{"formula": "3R-YCuO2", "case": "(11-20) in-plane biaxial strain of +2%, no out-of-plane cell relaxation", "xc": "DFT (r2SCAN)", "remark": "without LO-TO splitting", "highest phonon wavenumber at q = 0 (without LO–TO splitting) [cm⁻¹]": 638}
{"formula": "Ba4Hf3O10", "sg": "I4/mmm", "case": "+2.25% shear, axes [100] and [001]", "xc": "PET-OMat-S (machine-learned potential)", "remark": "without LO-TO splitting", "highest phonon wavenumber at q = 0 (without LO–TO splitting) [cm⁻¹]": 682}